First-principles data

Compound, Case, Method, Remark, EA [eV]
InGaS₂, "freestanding sheet, double layer, interlayer rotation 180°, S–S eclipsed across the interface", HSE06@PBE, doubtful, 4.56
BiSbSe₂Te, "freestanding sheet, bilayer, 180° twist, Se on top of Sb", PBE+D3, -, 4.67
InGaSSe, "sheet, two layers, parallel, Se over S", PBE+D3(BJ), -, 4.66
CaCl₂, "freestanding sheet, two monolayers in the same orientation, chlorine above calcium", HSE06@PBE, -, 1.77